{"formula": "2×1-reconstructed (100) face of silicon with each row consisting of identically oriented NH2–Si–Si–H dimers", "case": "loss peak (mostly the scissor of NH2 bonded to Si) in the infrared difference spectrum (after less before, reacting groups only, field normal to the surface, 20 cm-1 line width) of the step N-H* + HfCl4 → N-HfCl3* + HCl, 1.2 nm² cell", "xc": "r2SCAN+rVV10", "remark": "the product may have lower forms", "harmonic frequency [cm^-1]": 1568}